Computed values

PBEsol on HSE06 geometries gives the Mn$_{Ga}$–F$_{i}$ pair in GaN (charge 0, spin 3/2, about Cs symmetry, nucleus: F with 1 Mn at 1.82 Å and 2 Ga at 2.04 Å, part of the defect, 1.82 Å from the atom with the most spin) (remark: in a test radical the isotropic part was over 25% off the all-electron value) an isotropic ¹⁹F hyperfine coupling a of 13.4 MHz and an axial ¹⁹F hyperfine coupling b (A∥ = a + 2b) of -8.60 MHz.
HSE06 on r2SCAN+rVV10 geometries gives polar orthorhombic (Pca21) HfO2 with Mg on 6.25% of the cation sites and compensating vacancies on 3.12% of the O sites ((111) film at 0% biaxial strain, one quasi-random Hf30Mg2O62 cell, lowest unconstrained path found for polarization reversal in 32 formula units) (remark: not checked against measurements) a switching barrier of 36.6 meV per formula unit.